DFT results

r²SCAN+U gives CaYTi2O6 (No. 4) a volume of 11.4 Å³ per atom.

HSE gives CuInTeS (No. 24) a calculated band gap of 0.81 eV.

r²SCAN gives U2Hf3Ga3 (No. 193) a net magnetic moment of 0.00 μB per atom.

r²SCAN gives CsMnVS4 (No. 82) a volume of 28.6 Å³ per atom.

r²SCAN+rVV10 gives YOs4P12 (No. 204) a formation energy of -0.67 eV per atom.

r²SCAN gives MnNiGe (No. 160) a formation energy of -0.28 eV per atom.

r²SCAN predicts that LiZr2N3 (No. 71) has a formation energy of -1.71 eV per atom.

GGA-PBE predicts that Li2PdH4 (No. 139) has a net magnetic moment of 0.00 μB per atom.

r²SCAN+D4 gives (SCl3)(AsF6) (No. 173) a density of 2.47 g/cm³ and an energy above competing phases of 49 meV/atom.

r²SCAN gives VCuZn2Ga2 (No. 129) a net magnetic moment of 0.00 μB per atom.

DD-r²SCANH with spin-orbit coupling predicts that CsCuTe (Cmcm) has a calculated band gap of 3.46 eV.

PBEsol+DMFT at 600 K, paramagnetic predicts that Li2NiAlO4 (P2/c) (double counting: following, kelvin: 600) has a gap of the paramagnet by DMFT of 0.3 eV, a paramagnet's largest lasting local moment along one axis by DMFT of 1.0 μB and a largest instantaneous local moment along one axis by DMFT of 1.34 μB.